First-principles data

* VKBr6 [No. 12]: PET-OMat-S (machine-learned potential) (remark: without LO-TO splitting) top optical phonon 237 cm-1